compound  symmetry  theory  clamped-ion permittivity ε∞ computed with the r2SCAN functional  lab value
SnF2  Fdd2  r²SCAN  3.08  -
Zn2SeIBr  Imm2  r²SCAN  4.66  -
BaO  R3m  r²SCAN  3.88  BaO (Fm-3m): electronic permittivity = 3.9 (from n squared)
ferroelectric LiNbO3  R3c  r²SCAN  4.94  electronic permittivity = 4.5 (single crystal, at 1060 nm, square of refractive index at 1.06 um)
B2O3-I  -  r²SCAN  2.74  -
Hf3SiO8  Cm  r²SCAN  4.35  -
InI  Cmcm  r²SCAN  8.20  electronic permittivity = 7.7
alpha-Al2O3  -  r²SCAN  3.05  electronic permittivity = 3.1 (single crystal, 300 K)
Au3TaTe4  P-43m  r²SCAN  9.66  -
Ba2NI  P6_3/mmc  r²SCAN  5.67  -
Ba2Sr4N3H3  C2/m  r²SCAN  5.53  -
In2ICl  R-3m  r²SCAN  7.58  -
Zn2Mo3O8  P6_3mc  r²SCAN  6.20  -
Ca3GeTe4  R3m  r²SCAN  8.21  -
NaLiCdO2  I212121  r²SCAN  3.85  -
Ba2BiScO6  Fm-3m  r²SCAN  4.62  -